DFT results

a (100)-oriented tetragonal SrGa4 surface in I4/mmm, no. 139 (8.8 Å thick layer) was studied in PET-OMAD-S (machine-learned potential), where its surface energy equals 0.66 J/m².